1. V_O near the m-ZrO2(001)/a-SiO2 interface, 4.9 Å into the amorphous SiO2 from interface 1, at a site bonded to 2 Si: HSE06 (remark: one site in one model; this method missed its lab check) defect level (+2/0) measured from the valence band edge of monoclinic ZrO2 1.63 eV, E_CBM(monoclinic ZrO2) − ε(+2/0) 3.58 eV, E(+2/0) − EV, with EV of amorphous SiO2 2.18 eV, CTL (+2/0) depth below the a-SiO2 CBM 5.29 eV